First-principles data

Fe3CoPd2 (space group P2/m, no. 10); DFT-PBEsol; mean separation ⟨d⟩ between palladium and its 13 closest neighbors 2.684 Å